| formula | space group | functional | result |
|---|---|---|---|
| Sr2CaSnN | P4/mmm | r2SCAN+rVV10 | formation energy from the elements -0.9 eV atom⁻¹ |
| Ti3Pd4P4 | Pm | r2SCAN | Ti 3d orbital occupancy per atom 2.9; barycentre of the filled part of the Ti 3d band referenced to the Fermi energy -2.43 eV; Pd 4d orbital occupancy per atom 9.2; barycentre of the filled part of the Pd 4d band referenced to the Fermi energy -4.15 eV; P 3p orbital occupancy per atom 3.8; barycentre of the filled part of the P 3p band referenced to the Fermi energy -4.45 eV |
| Ag4MnCl6F | F-43m | r2SCAN+U+rVV10 | theoretical band gap 0.0 eV |
| CaCrO(PO4) | C2/c | HSE06 | size of the largest magnetic moment inside any chromium atomic sphere 2.30 μB |
| C15H13ClI2N2O3 | P-1 | r2SCAN+rVV10 | formation energy from the elements -0.1 eV atom⁻¹ |
| La7In3 | Immm | r2SCAN | electronic DOS at the Fermi energy 0.99 per eV per atom |
| SrSeO3 | P21/c | r2SCAN | Vzz(Sr) -4.89 ×10²¹ V/m²; Sr-site field-gradient asymmetry parameter 0.53; modulus of the strontium nuclear quadrupole coupling e²Qq/h 36.1 MHz; highest Sr NQR frequency 5.87 MHz; Vzz(Se) -35.4 ×10²¹ V/m²; Se-site field-gradient asymmetry parameter 0.06 |
| Ca2Au2In | P4/mbm | r2SCAN | Au 5d orbital occupancy per atom 9.8; barycentre of the filled part of the Au 5d band referenced to the Fermi energy -4.82 eV; In 5s orbital occupancy per atom 1.6; barycentre of the filled part of the In 5s band referenced to the Fermi energy -5.22 eV; In 5p orbital occupancy per atom 2.8; barycentre of the filled part of the In 5p band referenced to the Fermi energy -2.04 eV |
| Ce3NbO4S3 | Pbam | r2SCAN shifted to the HSE06 gap | threshold energy for direct absorption of 1 per micrometer 2.96 eV; theoretical onset energy in excess of the band gap Eg 0.20 eV; threshold energy for direct absorption of 10 per micrometer 3.07 eV; α_dir(589 nm) 0.00 per μm; maximum theoretical PV efficiency for a 0.5-micrometer-thick absorber (direct absorption only) 5.4 % |
| CsPd2Cl5 | Pnma | HSE06 | theoretical direct band gap 2.91 eV; theoretical band gap with SOC 2.86 eV |
| La2Pt4Zn5 | Fmmm | r2SCAN | atomic volume 19 A^3/atom |
| Cs2HfTe3 | Cmcm | r2SCAN+rVV10 | Vzz(Cs) 6.05 ×10²¹ V/m²; Cs-site field-gradient asymmetry parameter 0.65; modulus of the cesium nuclear quadrupole coupling e²Qq/h 0.502 MHz; highest Cs NQR frequency 0.103 MHz; Vzz(Hf) -8.35 ×10²¹ V/m²; Hf-site field-gradient asymmetry parameter 0.82 |